Calculated properties

| Compound | Symmetry | Case | Method | Remark | Result | experiment |
|---|---|---|---|---|---|---|
| MgGeFe4O8 | F-43m | neutral O vacancy (next to 3 Fe and 1 Mg), 28-atom cell | WC | - | electronic density of states near the Fermi level (within about 0.4 eV) 0.434 states/eV per atom; spin polarisation near the Fermi level -68.59 %; total spin magnetic moment of the cell 33.99 Bohr magnetons; maximum atom-resolved spin moment 3.848 Bohr magnetons | - |
| bct indium metal | - | (001) facet, film thickness 13.9 Å | r²SCAN | doubtful: it includes the strain energy of another functional's geometry | E_surf 0.42 J m⁻² | In (I4/mmm): mean surface energy 0.674 J/m² (high temperature, near melting point) |
| MoVS2Te2 | No. 156 | neutral Mo-on-vanadium antisite, 24-site supercell, all Δμ = 0 relative to the elemental phases | PBE+D3(BJ) | - | ΔE_f 0.38 eV | - |
| AuGaAl | - | slab model of the (110) surface, approximately 11 Å thick, with Mg on the outermost Al sites | r²SCAN+rVV10 | - | calculated band gap E_g 0.00 eV | - |